At the SevenNet-0 (machine-learned potential) level, MoPt₃ (I4/mmm) shows an E_form of -0.33 eV/atom.

According to DFT (r2SCAN), Rb₂SiH₆ (Fm3̄m) (-1% biaxial strain in the (111) plane) has an electron band mass of 0.45 mₑ.

At the HISS level, GdCoPb₅ (P4/mmm) shows a magnetization M of 1.28 Bohr magnetons per atom.

At the MACE-MPA-0 (machine-learned potential) level, ScSbLa2O6 (R3) shows an elastic stiffness c44 of 9.48 GPa, a Poisson's ratio (Hill) of 0.393, a polycrystalline longitudinal sound velocity of 4.367 km s⁻¹, a speed of sound (shear waves, polycrystal) of 1.834 km s⁻¹ and an elastic Debye temperature θD of 249.1 K.